Computed values

Crystal, Symmetry, System, Method, Remark, Result
reaction CH2NH* → CH2* + NH* on Al/Cu-terminated θ-CuAl2(101), -, -, RPBE//rev-vdW-DF2, not checked against measurements, ΔE of reaction with adsorbates at infinite separation -0.33 eV
β-Si3N4(0001) surface with 6.0 F and 6.0 NH per nm², -, "Cl atom (bonded to Ta; Cl-Ta 2.30 Å; one of 4 alike) of intact adsorbed TaCl5, coverage 0.67 per nm²", r2SCAN ΔSCF on r2SCAN+rVV10 geometries, "its lab check passed, but had no case like this", BE(Cl 2p3/2) relative to E_vac of the surface prior to adsorption (single-line experimental calibration) 204.58 eV
amorphous Nb2O5, -, "reaction Nb-O + H2S → Nb-SH + H-O of one molecule with one Nb-O bond, at one 2.01 Å bond picked for a low transition state, with the attacked Nb bonded to 5 O, and the leaving O to 2 Nb at an angle of 151° to the bond", r2SCAN on r2SCAN+rVV10 geometries, "barely checked against measurements; a learned potential made the glass; other bonds change too; probably about 0.2 eV too low, to judge by coupled cluster on molecules; the search is unsure in glasses with a metal; the attacked bond doesn't fully break", energy of the transition state with respect to the separated reactants (free molecule and glass) 0.52 eV; ΔE‡ relative to the molecule's lowest minimum beside the bond 0.41 eV
gas-phase conversion of Hf(CH3O)2(NH2)2 to Hf(CH3O)(NH2)3 via protonolysis by NH3 with release of CH3OH, -, -, PW6B95-D3(BJ)//ωB97X-D3(BJ), the same calculation in ωB97M-V missed its lab check on activation energies; the saddle lies below the separated products, singlet TS enthalpy relative to isolated reactants (T = 298 K) 26.7 kJ mol⁻¹
abstraction W(CH3)6(g) + CH3(g) → W(CH2)(CH3)5(g) + CH4(g), -, -, PW6B95-D3(BJ)//ωB97X-D3(BJ), "the same calculation in ωB97M-V missed its lab check on transition metals' reaction enthalpies; a species has a lower, rearranged form", heat of reaction ΔH at 298 K -38.7 kJ mol⁻¹
step RhCl(PF3)2* + Al* → Rh(PF3)2* + AlCl* on Rh(211) with a preadsorbed Al coverage of 5.6 nm⁻², -, 1.78 nm² cell, rev-vdW-DF2, -, "Rh-Cl bond length in the transition state (breaking bond) 2.81 angstrom; d(Cl–Al) at the transition state for the incipient bond 3.30 angstrom; abs(ν_imag) at the TS, rigid slab 22 cm^-1; Bader charge on the adsorbate in the transition state (net) -0.15 e; ZPE correction to Ea,fwd -0.01 eV"
gaseous LaCl2(OiPr), -, name: dichloro(isopropoxo)lanthanum, binary-encounter-Bethe (BEB) theory on G0W0 levels//ωB97X-D3(BJ), not checked against measurements, Maxwellian EII rate coefficient at kT_e = 2 eV 5.7e-16 m³/s; Maxwellian EII rate coefficient at kT_e = 3 eV 5e-15 m³/s; Maxwellian EII rate coefficient at kT_e = 5 eV 3.3e-14 m³/s; Maxwellian EII rate coefficient at kT_e = 10 eV 1.7e-13 m³/s
non-crystalline Ga2O3, -, "O atom (bonded to 3 Ga; 2.61 Å from the defect) at an O vacancy (charge 0; the missing O was bonded to 3 Ga; nearest metals Ga at 1.4 Å, Ga at 1.5 Å, Ga at 2.8 Å, Ga at 3.2 Å and Ga at 3.3 Å)", LAK on r2SCAN geometries, such values missed their lab check; a learned potential made the glass, C_Q (e²qQ/h) of ¹⁷O 5.66 MHz
orthorhombic Ni2Si, Pnma, "freestanding 0.74 nm (100) film, 18 atomic layers, both faces Ni-terminated and cut 0.63 Å above the next Ni layer, 300 K, current along [010]", PBEsol on rescaled r2SCAN geometries, not checked against measurements, ballistic conductance per unit width at E − EF = -0.2 eV 8.34 G₀/nm; ballistic conductance per unit width at E − EF = -0.1 eV 7.24 G₀/nm; ballistic conductance per unit width at E − EF = +0.1 eV 6.12 G₀/nm; ballistic conductance per unit width at E − EF = +0.2 eV 5.30 G₀/nm
Bi at the Σ13 (431)[-111] symmetric tilt grain boundary in fcc Cu, -, "most stable site, one solute atom per 0.98 nm²", r²SCAN, -, nearest Cu neighbour distance from the Bi solute 2.68 angstrom; Bader charge of the Bi solute 0.22 e; atomic volume of the Bi solute (Voronoi) 15.9 Å³
amorphous In-Ga-Zn oxide (In:Ga:Zn = 5:1:3), -, "O atom (bonded to 2 In and 2 Zn; 2.43 Å from the defect) at interstitial H (charge +1; as a hydroxyl; nearest metals Zn at 2.4 Å, Ga at 2.4 Å, In at 2.4 Å, In at 2.5 Å and Zn at 2.6 Å)", HSE06 on r2SCAN geometries, such values missed their lab check; a learned potential made the glass, C_Q (e²qQ/h) of ¹⁷O 5.33 MHz
o-phase HfO2(100) on an amorphous SiO2 layer, -, "interstitial H (charge -1; 1.1 Å into the orthorhombic HfO2 from the interface; nearest its centre are H at 0.0 Å, Hf at 2.0 Å and Hf at 2.0 Å) in a stack", PBEsol on HSE06 geometries, atoms' shifts narrowly missed their lab check; one small model of the interface, defect-induced initial-state ΔEB(Hf 4f) for one atom at a distance of 3.1 Å from the defect center -0.20 eV; defect-induced initial-state ΔEB(Si 2p) for one atom at a distance of 3.1 Å from the defect center -0.30 eV; defect-induced initial-state ΔEB(O 1s) for one atom at a distance of 3.6 Å from the defect center -0.16 eV; defect-induced initial-state ΔEB(O 1s) for one atom at a distance of 3.7 Å from the defect center -0.26 eV
glassy Hf2Si2O5N2, -, "reaction Si-O + HCl → Si-Cl + H-O of one molecule with one Si-O bond, at one 1.67 Å bond picked as typical, with the attacked Si bonded to 2 O and 2 N, and the leaving O to 2 Si at an angle of 129° to the bond", rev-vdW-DF2 on r2SCAN+rVV10 geometries, the same calculation in r2SCAN+rVV10 missed its lab check on reaction energies; a learned potential made the glass; other bonds change too; the search is unsure in glasses with a metal, "reaction energy ΔE referenced to the isolated molecule and the bare glass, negative if favorable 0.94 eV"
a-InGaZnO (In:Ga:Zn = 10:1:1), -, "O atom (bonded to 3 In and 1 Zn; 3.13 Å from the defect) at an O vacancy with one H 3.6 Å away (charge -1; as H on metal; the missing O was bonded to 3 In and 1 Zn; the metals nearest to the vacant site are In at 1.7 Å, In at 2.0 Å, In at 2.3 Å, In at 3.5 Å and In at 3.9 Å)", r²SCAN, "not checked against measurements; a learned potential made the glass; it may ionize in a larger cell; metals trap two of the electrons, and in HSE06 such forms are almost never as stable as charge +1; without the cell's charged background, about 0.2 eV higher per unit of positive charge; with the core hole its sign may differ", "initial-state O 1s core-level binding energy shift relative to the O average in the defect-free film -0.25 eV; initial-state contribution to the O 1s binding energy shift, referenced to the same atom with no defect present -0.01 eV"
aqueous oxidation of the Si-Si bond of SiH(NH2)2-SiH3 (a cluster model of silicon-rich nitride) by H2O2, -, "3 further explicit waters, etchant at 1 mol/L, multistep oxidation", PBE0-D3(BJ)/SMD//B3LYP-D4, "this method missed its lab check; no saddle was found, so a constrained structure stands in for it", activation free energy from the separated reactants to the first transition state (Si–O bond formation) at 25 °C 54.5 kJ mol⁻¹
rutile SnO2, P42/mnm, "N on O's site next to Zn on Sn's site, charge +2, spin 1/2, about C1 symmetry, nucleus: Zn with 3 O at 1.86 to 1.91 Å and 1 N at 2.17 Å, part of the defect, 2.17 Å from the atom with the most spin", r2SCAN on HSE06 geometries, the isotropic part lacks core polarization, isotropic part of the zinc-67 hyperfine coupling -1.37 MHz; b(⁶⁷Zn) (hyperfine convention A∥ = a + 2b) 5.27 MHz
bare m-HfO2(-111) surface, -, "Cl atom (bonded to Ta; Cl-Ta 2.32 Å) of intact adsorbed TaCl5, coverage 0.76 per nm²", r2SCAN ΔSCF on r2SCAN+rVV10 geometries, not checked against measurements, "Cl 2p3/2 BE shift from the 5-atom average of Cl bonded to Ta in gas-phase TaCl5 -2.18 eV; initial-state term of the Cl 2p3/2 core-level binding-energy shift relative to Cl with an Ta neighbour in gaseous TaCl5, averaged over 5 such atoms -1.12 eV; final-state (screening) contribution to the Cl 2p3/2 binding-energy shift relative to Cl bonded to Ta in gaseous TaCl5, averaged over 5 such atoms -1.06 eV"
antiferrodistortive SrTiO3, -, "Hg_Ti, net spin 0 μB at charge +2 and 1 μB at charge +1", HSE, one charge is never the lowest (negative U); depends on the cell's size; may include a distortion of the host itself, trap level Et − Ev (+1/+2) 1.12 eV; trap depth Ec − Et (+1/+2) 2.23 eV
RuF4 adsorbed on Al/Ru-terminated RuAl(110), -, -, rev-vdW-DF2, "some starts fell apart, so it may be short-lived", "ΔE_ZPE,ads 0.02 eV; Bader charge on the adsorbate (net) -2.22 e; ΔWF on adsorption, 1.01 nm² per adsorbate 0.22 eV; highest harmonic wavenumber of the adsorbate 399 cm^-1"
the gas-phase dissociative ionization e⁻ + VPhCl3 → VCl3 + Ph⁺ + 2 e⁻, -, -, PBE0-D3(BJ)//ωB97X-D3(BJ), not checked against measurements, thermochemical reaction threshold ΔE(0 K) 10.41 eV
tetragonal TiAl, P4/mmm, "Ar_i, most stable site, Ar next to 1 Al and 4 Ti, host Al displaced off the lattice sites", r²SCAN, "run without spin, though r2SCAN would give the crystal moments", partial charge on argon from Bader analysis -0.65 e; V_Bader(Ar) 15.4 Å³
reaction Ru(CH2CHCH2)2(cod)* → Ru(CH2CHCH2)(CH2CHCH)(cod)* + H* on Ru(0001) precovered with 7.5 NH per nm², -, "1.59 nm² cell, cod: 1,5-cyclooctadiene", rev-vdW-DF2, this method missed its lab check on clean surfaces' barriers; the layer has a lower arrangement that the search missed, "ETS − EIS, with the adsorbed reactant as initial state 0.20 eV"
RhAl, Pm-3m, "Sb migration by the vacancy mechanism, starting from Sb on Rh's site and a vacancy of Rh, whose lowest pair has Sb moved to Al's site", PBEsol on r2SCAN geometries, the same calculation in r2SCAN missed its lab check; may not be converged with the cell's size; an upper bound, diffusion activation energy at constant vacancy concentration 3.07 eV
amorphous Ga-Zn-O with Ga:Zn = 2:1, -, "Zn atom (bonded to 4 O; 2.75 Å from the defect) at interstitial H (charge -1; as a hydroxyl; nearest metals Ga at 2.5 Å, Zn at 2.6 Å, Ga at 2.7 Å, Zn at 2.7 Å and Zn at 2.9 Å)", r²SCAN, "not checked against measurements; a learned potential made the glass; metals trap two of the electrons; includes a lasting rearrangement of the glass; without the cell's charged background, about 0.2 eV higher per unit of positive charge; with the core hole its sign may differ", "initial-state Zn 1s core-level binding energy shift relative to the Zn average in the defect-free film 0.04 eV; initial-state contribution to the Zn 1s binding energy shift, referenced to the same atom with no defect present -0.21 eV"
polar tetragonal (P4mm) BaTiO3(001) slab between the (001) faces of two short-circuited platinum electrodes, -, "17 cation planes thick, ending in BaO, fcc Pt strained to fit the film, abrupt single-domain model, with Pb in place of all the outermost cations at its top interface, polarized away from the top interface, planes counted from the interface that the polarization points away from", r2SCAN+rVV10, not checked against measurements, average Bader charge of the cations in cation plane 1 1.36 e; average Bader charge of the cations in cation plane 2 2.29 e; average Bader charge of the cations in cation plane 3 1.56 e; average Bader charge of the cations in cation plane 4 2.28 e; average Bader charge of the cations in cation plane 5 1.56 e; average Bader charge of the cations in cation plane 6 2.28 e
amorphous In-Ga-Zn oxide (In:Ga:Zn = 2:3:1), -, "In atom (bonded to 4 O and 1 H; to 6 O without the defect; 1.99 Å from the defect) at an O vacancy holding two H (charge 0; as two H on metals; the missing O was bonded to 2 In and 1 Ga; nearest metals Ga at 1.8 Å, In at 2.1 Å, In at 2.5 Å, Ga at 3.0 Å and Zn at 3.0 Å)", r²SCAN, "such values missed their lab check, which had only other elements; a learned potential made the glass", C_Q(¹¹⁵In) -127 MHz; quadrupolar asymmetry 0.73
interstitial H near the interface of nitrided SiO2 on 4H-SiC(11-20), -, "0.2 Å into the 4H-SiC from interface 1, bonded to 1 N at charge +1, bonded to 1 Si at charge -1", TASK, one site in one model; the same calculation in HSE06 missed its lab check, "ε(+1/-1) − E_VBM, 4H-SiC 2.27 eV"
a free-standing (110) film of 6 cation layers cut from rutile (P42/mnm) TiO2, -, "2×1 cell, bare, doped with 2 Al for Ti and 1 O vacancy per 38 Å² cell, dopants in the middle layers", r2SCAN+rVV10, not checked against measurements, "mean Δ bond vector, doped vs undoped, cation layer 1 from the surface, symmetrized over both faces 0.02 angstrom; mean Δ bond vector, doped vs undoped, cation layer 2 from the surface, symmetrized over both faces 0.06 angstrom; mean Δ bond vector, doped vs undoped, cation layer 3 from the surface, symmetrized over both faces 0.31 angstrom"
(100) HfF4, -, "ligand transfer F* + AlCl(CH3)2 → CH3* + AlFCl(CH3), which hands CH3 to a top Hf atom (originally bonded to 6 F; already with 2 CH3 in place of as many F), 1.52 nm² cell", RPBE//r2SCAN+rVV10, r2SCAN+rVV10 missed its lab check on barriers; a lower path may exist; the barrier may be largely the molecule's release from another site, intrinsic barrier from the adsorbed state 2.40 eV; transition state energy with respect to the separated reactants 2.25 eV
the reaction SiBr* → Br* + Si* on Si-terminated Mo5Si3(110), -, -, r2SCAN+rVV10//rev-vdW-DF2, the same calculation in rev-vdW-DF2 missed its lab check, "ETS − EIS, with the adsorbed reactant as initial state 0.92 eV"
amorphous In-Zn-O with In:Zn = 2:1, -, "O atom (bonded to 2 In and 2 Zn; 3.81 Å from the defect) at an O vacancy holding two H (charge +2; as one H on metal and a hydroxyl; the missing O was bonded to 4 In; nearest metals In at 2.1 Å, In at 2.3 Å, In at 2.3 Å, In at 2.7 Å and Zn at 3.7 Å)", LAK on r2SCAN geometries, "such values missed their lab check; a learned potential made the glass; the sign means little, as η is near 1", C_Q (e²qQ/h) of ¹⁷O -2.22 MHz
(110) CuCl, -, "reaction Cu* + Cl* + CF3COOH(g) → Cu vacancy + Cu(CF3COO)(g) + HCl(g) at a top Cu atom (originally bonded to 3 Cl), 1.60 nm² cell", r2SCAN+rVV10, "this method missed its lab check on which materials etch; the whole slab distorted, so it may not be the real surface", net reaction energy per atom removed 3.65 eV